r2SCAN meta-GGA run on Ti₂Rh₆H [Fm-3m, No. 225] finished: unscreened Drude plasma energy = 5.68 eV, lowest volume plasmon energy E_p = 9.27 eV, localized surface plasmon resonance quality factor −ε_1/ε_2 at 633 nm = 0.05, solar absorptance of an opaque sample = 35 %, visible light transmittance of a 10 nm film = 9 %, average interband ε₂ between 800 and 2500 nm = 37
r2SCAN meta-GGA run on Rh₂ZnGa [P4/mmm, No. 123] finished: unscreened Drude plasma energy = 5.79 eV, lowest principal unscreened plasma frequency = 5.71 eV, lowest volume plasmon energy E_p = 19.14 eV, solar absorptance of an opaque sample = 43 %, visible light transmittance of a 10 nm film = 26 %, width of the hyperbolic frequency range = 0.00 eV
r2SCAN meta-GGA run on Mg₂Pt₃Si₅ [Cmc2₁, No. 36] finished: unscreened Drude plasma energy = 3.67 eV, lowest principal unscreened plasma frequency = 2.14 eV, lowest volume plasmon energy E_p = 19.53 eV, solar absorptance of an opaque sample = 44 %, visible light transmittance of a 10 nm film = 27 %, width of the hyperbolic frequency range = 0.00 eV
r2SCAN meta-GGA run on MgAu₅Zn [P4/mmm, No. 123] finished: unscreened Drude plasma energy = 7.66 eV, lowest principal unscreened plasma frequency = 7.08 eV, localized surface plasmon resonance quality factor −ε_1/ε_2 at 633 nm = 2.8, solar absorptance of an opaque sample = 17 %, visible light transmittance of a 10 nm film = 40 %, width of the hyperbolic frequency range = 0.00 eV
r2SCAN meta-GGA run on Sc2V2C3 [C2/m] finished: unscreened Drude plasma energy = 3.15 eV, lowest principal unscreened plasma frequency = 2.20 eV, lowest volume plasmon energy E_p = 12.37 eV, solar absorptance of an opaque sample = 51 %, visible light transmittance of a 10 nm film = 32 %, width of the hyperbolic frequency range = 0.00 eV
r2SCAN+rVV10 run on Nb₂CSb₂ [R-3m, No. 166] finished: unscreened Drude plasma energy = 4.88 eV, lowest principal unscreened plasma frequency = 1.28 eV, lowest volume plasmon energy E_p = 17.81 eV, solar absorptance of an opaque sample = 42 %, visible light transmittance of a 10 nm film = 20 %, width of the hyperbolic frequency range = 0.25 eV
r2SCAN meta-GGA run on TiTa₅Mn₆ [Cmmm, No. 65] finished: unscreened Drude plasma energy = 4.71 eV, lowest principal unscreened plasma frequency = 4.59 eV, lowest volume plasmon energy E_p = 22.26 eV, solar absorptance of an opaque sample = 44 %, visible light transmittance of a 10 nm film = 10 %, width of the hyperbolic frequency range = 0.00 eV
r2SCAN meta-GGA run on HfRhPt4 [C2/m] finished: unscreened Drude plasma energy = 4.71 eV, lowest principal unscreened plasma frequency = 4.23 eV, localized surface plasmon resonance quality factor −ε_1/ε_2 at 633 nm = 0.43, solar absorptance of an opaque sample = 33 %, visible light transmittance of a 10 nm film = 21 %, width of the hyperbolic frequency range = 0.00 eV
r2SCAN meta-GGA run on TaV₂W₃ [P4/mmm, No. 123] finished: unscreened Drude plasma energy = 7.09 eV, lowest principal unscreened plasma frequency = 6.30 eV, lowest volume plasmon energy E_p = 15.21 eV, localized surface plasmon resonance quality factor −ε_1/ε_2 at 633 nm = 0.05, solar absorptance of an opaque sample = 35 %, visible light transmittance of a 10 nm film = 20 %
r2SCAN meta-GGA run on La₂Pt₈B [Amm2, No. 38] finished: unscreened Drude plasma energy = 3.36 eV, lowest principal unscreened plasma frequency = 2.50 eV, lowest volume plasmon energy E_p = 13.13 eV, localized surface plasmon resonance quality factor −ε_1/ε_2 at 633 nm = 0.14, solar absorptance of an opaque sample = 39 %, visible light transmittance of a 10 nm film = 19 %
r2SCAN meta-GGA run on Ba₂Au₅Al₅ [Amm2, No. 38] finished: unscreened Drude plasma energy = 3.03 eV, lowest principal unscreened plasma frequency = 2.84 eV, lowest volume plasmon energy E_p = 10.62 eV, localized surface plasmon resonance quality factor −ε_1/ε_2 at 633 nm = 0.09, solar absorptance of an opaque sample = 42 %, visible light transmittance of a 10 nm film = 23 %
r2SCAN meta-GGA run on MnGaSi [I4/mmm, No. 139] finished: unscreened Drude plasma energy = 3.18 eV, lowest principal unscreened plasma frequency = 1.42 eV, lowest volume plasmon energy E_p = 20.02 eV, solar absorptance of an opaque sample = 58 %, visible light transmittance of a 10 nm film = 33 %, width of the hyperbolic frequency range = 0.00 eV
r2SCAN meta-GGA run on ScZrNiCu [F-43m, No. 216] finished: unscreened Drude plasma energy = 3.77 eV, lowest volume plasmon energy E_p = 13.81 eV, solar absorptance of an opaque sample = 43 %, visible light transmittance of a 10 nm film = 35 %, average interband ε₂ between 800 and 2500 nm = 30
r2SCAN meta-GGA run on Mn₄AuGaC₂ [P-6m2, No. 187] finished: unscreened Drude plasma energy = 1.59 eV, lowest principal unscreened plasma frequency = 1.52 eV, lowest volume plasmon energy E_p = 12.91 eV, solar absorptance of an opaque sample = 42 %, visible light transmittance of a 10 nm film = 21 %, width of the hyperbolic frequency range = 0.00 eV
r2SCAN meta-GGA run on Mg₃PdGa₁₂ [P4/mmm, No. 123] finished: unscreened Drude plasma energy = 8.03 eV, lowest principal unscreened plasma frequency = 7.43 eV, lowest volume plasmon energy E_p = 13.71 eV, localized surface plasmon resonance quality factor −ε_1/ε_2 at 633 nm = 1.8, solar absorptance of an opaque sample = 14 %, visible light transmittance of a 10 nm film = 12 %
r2SCAN meta-GGA run on Sc₃CSe₂ [C2/m, No. 12] finished: unscreened Drude plasma energy = 3.33 eV, lowest principal unscreened plasma frequency = 2.41 eV, lowest volume plasmon energy E_p = 1.24 eV, spectral width of the transmission window above the plasmon = 0.00 eV, solar absorptance of an opaque sample = 65 %, visible light transmittance of a 10 nm film = 48 %
r2SCAN+rVV10 run on Y₆ZnTe₃S₂ [C2/m, No. 12] finished: unscreened Drude plasma energy = 3.01 eV, lowest principal unscreened plasma frequency = 2.25 eV, lowest volume plasmon energy E_p = 16.22 eV, solar absorptance of an opaque sample = 58 %, visible light transmittance of a 10 nm film = 52 %, width of the hyperbolic frequency range = 0.00 eV
r2SCAN meta-GGA run on CaNiRh₂B [P4/mmm, No. 123] finished: unscreened Drude plasma energy = 3.75 eV, lowest principal unscreened plasma frequency = 3.35 eV, lowest volume plasmon energy E_p = 14.07 eV, solar absorptance of an opaque sample = 43 %, visible light transmittance of a 10 nm film = 18 %, width of the hyperbolic frequency range = 0.00 eV
r2SCAN meta-GGA run on SrAg2Al [P63/mmc] finished: unscreened Drude plasma energy = 6.03 eV, lowest principal unscreened plasma frequency = 3.15 eV, lowest volume plasmon energy E_p = 3.22 eV, spectral width of the transmission window above the plasmon = 0.00 eV, localized surface plasmon resonance quality factor −ε_1/ε_2 at 633 nm = 0.74, solar absorptance of an opaque sample = 31 %
r2SCAN meta-GGA run on RhPdZnAl [P4mm, No. 99] finished: unscreened Drude plasma energy = 5.54 eV, lowest principal unscreened plasma frequency = 4.75 eV, lowest volume plasmon energy E_p = 18.67 eV, localized surface plasmon resonance quality factor −ε_1/ε_2 at 633 nm = 0.21, solar absorptance of an opaque sample = 41 %, visible light transmittance of a 10 nm film = 33 %
r2SCAN meta-GGA run on Ta5Nb2W5 [C2/m] finished: unscreened Drude plasma energy = 6.08 eV, lowest principal unscreened plasma frequency = 5.80 eV, lowest volume plasmon energy E_p = 23.65 eV, localized surface plasmon resonance quality factor −ε_1/ε_2 at 633 nm = 0.05, solar absorptance of an opaque sample = 35 %, visible light transmittance of a 10 nm film = 21 %
r2SCAN meta-GGA run on Mg₂Pd₅Au [Pbam, No. 55] finished: unscreened Drude plasma energy = 5.09 eV, lowest principal unscreened plasma frequency = 5.01 eV, localized surface plasmon resonance quality factor −ε_1/ε_2 at 633 nm = 0.23, solar absorptance of an opaque sample = 35 %, visible light transmittance of a 10 nm film = 26 %, width of the hyperbolic frequency range = 0.00 eV
r2SCAN meta-GGA run on RhPdAgIn [F-43m, No. 216] finished: unscreened Drude plasma energy = 5.23 eV, localized surface plasmon resonance quality factor −ε_1/ε_2 at 633 nm = 0.20, solar absorptance of an opaque sample = 41 %, visible light transmittance of a 10 nm film = 27 %, average interband ε₂ between 800 and 2500 nm = 26
r2SCAN meta-GGA run on Zr₂Ru [I4/mmm, No. 139] finished: unscreened Drude plasma energy = 4.52 eV, lowest principal unscreened plasma frequency = 3.12 eV, lowest volume plasmon energy E_p = 13.06 eV, solar absorptance of an opaque sample = 42 %, visible light transmittance of a 10 nm film = 16 %, width of the hyperbolic frequency range = 0.00 eV